formula & symmetry & functional & remark & energy of mixing from LaZnHfAs3 and LaHgHfAs3 in the P21/m structure [meV/atom] \\
\hline
La2ZnHgHf2As6 & Pm & PBEsol & doubtful: the cell and its end members may not have kept one structure & 10.80 \\